GGA-PBEsol run on (101)-oriented alpha-cristobalite SiO2 with 4.9 surface NH2 sites per nm², band of the wag of NH2 bonded to Hf and Si (the lower in wavenumber of 2 such; one mode per cell) at the reacting site after the step N-H* + HfCl4 → N-HfCl3* + HCl, supercell cross-section 1.6 nm² (remark: not checked against measurements; one of several forms of this termination; the product may have lower forms) finished: infrared intensity (per cell, field normal to the surface) = 2.9 km/mol